Computed values

With MACE-MPA-0 (machine-learned potential), we obtain for NbMnGaC (P-6m2) a wavenumber of the lowest-lying optical phonon at the Brillouin zone centre (negative if imaginary) of 78.89 cm⁻¹.
With hybrid DFT (HSE06), we obtain for WHfSe4 (P2/m) (+2.25% (001) biaxial strain) a calculated electronic band gap of 0.00 eV.
With rVV10, we obtain for C5H10CdN4O4S2 (P2_12_12_1) a calculated electronic band gap of 3.64 eV.
Calculations on zinc cyanamide (P6_3/mmc) with DFT (LDA) yield an elastic modulus C33 of 448.7 GPa, an elastic modulus C44 of 4.59 GPa and a ν (Hill average) of 0.404.
Calculations on AgNCO (P21/m) (at 1.5 GPa) with GLLB-SC yield a calculated electronic band gap of 4.82 eV.
With DFT (LDA), we obtain for Cu2YBaGe2 (P-3m1) a formation enthalpy of -0.59 eV/atom.
Calculations on Sn3Zn4SiP8 (C2) (-1.2% (001) biaxial strain) with DFT (r2SCAN) yield a calculated lowest direct band-gap energy E_dir of 1.442 eV.
With PBEsol+DMFT, we obtain for WVNbTaTe8 (Cm) (+4.5% equibiaxial strain in (100), other strain components zero) a long-time d-shell moment in the paramagnet (maximum over sites) of 1.361 μB, a maximum short-time (τ = 0) d-shell moment of 2.245 μB and a m*/m_band of 1.816.
Calculations on Ni2PtCo5 (I4/mmm) with EAM (force field) yield a wavenumber of the lowest-lying optical phonon at the Brillouin zone centre (negative if imaginary) of 112.1 cm⁻¹.
When unstrained ZnIn2Se4 (defect chalcopyrite, I-4) is measured, the band gap is 1.82 eV (photoelectric). With HSE06+D3, we obtain for ZnIn2Se4 (R3m) (+3% biaxial strain in the (0001) plane, other dimensions held) a calculated electronic band gap of 0.66 eV.
Calculations on Ru3Pt2NiAl2 (P4/mmm) (+5.4% shear strain between [001] and [110]) with DFT (PBEsol) yield a density of states within about 0.2 eV of the Fermi energy of 0.926 states/eV per atom, a strain energy of 21.15 meV atom⁻¹ and a τ_shear of 9.455 GPa.
Calculations on VHf3S4Se4 (P-3m1) with r²SCAN+D3(BJ) yield a formation enthalpy of -1.52 eV/atom.
Calculations on CoMg2Ca (Cmcm) with PBEsol+DMFT yield a long-time d-shell moment in the paramagnet (maximum over sites) of 0.393 μB, a maximum short-time (τ = 0) d-shell moment of 1.284 μB and a m*/m_band of 1.561.
Calculations on AgCo3Ir2 (P3m1) with PET-OMat-S (machine-learned potential) yield an elastic modulus C44 of 55.23 GPa, a ν (Hill average) of 0.295, a vL (polycrystal) of 4.619 km s⁻¹, a polycrystalline shear wave velocity of 2.489 km s⁻¹ and a θD from the mean sound velocity of 348.1 K.
With MACE-MPA-0 (machine-learned potential), we obtain for Ni12Hf2Si7 (P-3) (remark: without LO-TO splitting) a maximum zone-center phonon frequency (no LO-TO splitting) of 368 cm⁻¹.
With DFT (r2SCAN), we obtain for NiLi4N2 (Immm) (remark: not the ground state) a Voigt–Reuss–Hill shear modulus of 27.15 GPa, a Young's modulus (Voigt–Reuss–Hill average) of 69.55 GPa, a ν (Hill average) of 0.281, a vL (polycrystal) of 6.355 km s⁻¹, a polycrystalline shear wave velocity of 3.507 km s⁻¹ and a θD from the mean sound velocity of 504.0 K.
With DFT (r2SCAN), we obtain for AgBaN (C2/c) a calculated lowest direct band-gap energy E_dir of 0.601 eV.
Calculations on URbO3Cl (P2_1/m) (+3% [100] uniaxial strain, lateral dimensions fixed) with DFT (r2SCAN) yield a total (electronic + ionic) dielectric constant of 10.2.
With DFT (PBEsol), we obtain for GaAgLa (P6_3/mmc) a wavenumber of the lowest-lying optical phonon at the Brillouin zone centre (negative if imaginary) of 47.58 cm⁻¹.
Calculations on SrCaTi4O10 (P1) (-2% biaxial strain in the (100) plane) with HSE12 yield a calculated lowest direct band-gap energy E_dir of 5.210 eV.
With DFT (r2SCAN), we obtain for Si3Ru2C2N3 (R3m) (pressure: 16 GPa) an a of 2.760 Å, a c of 38.50 Å, a density ρ of 6.913 g/cm3, a mean nearest-neighbor separation of 1.934 Å and an average Ru-site bond length (6 nearest neighbors) of 2.248 Å.
With DFT (PBEsol), we obtain for Sn2ZnRh4Fe (P4/mmm) (remark: not the ground state) a formation enthalpy of -0.38 eV/atom.
Measurements on unstrained HgGa2Se4 (defect chalcopyrite, I-4) find a = 5.715, c = 10.78 Å (298 K) and a density of 6.18 g/cm³. With DFT (r2SCAN), we obtain for defect chalcopyrite HgGa2Se4 (I-4) (+3% uniaxial strain along [001]) an a of 5.744 Å, a c of 11.17 Å, a density ρ of 5.910 g/cm3, a mean nearest-neighbor separation of 2.464 Å, a shortest Hg nearest-neighbour distance of 2.675 Å and a longest Hg bond length in the first coordination shell of 2.675 Å.
Calculations on zirconium monosulfide (P6_3mc) with DFT (r2SCAN) yield an energy relative to the P4/nmm phase of 382.8 meV atom⁻¹.